Within harmonic phonons in HSE06 (as a correction to r²SCAN's), wurtz-stannite Ag₂CdGeS₄ is found to have a HSE06 rms displacement of Ge along one axis at 298 K of 0.1003 Å and a Ge phonon band center from HSE06 of 211 cm^-1.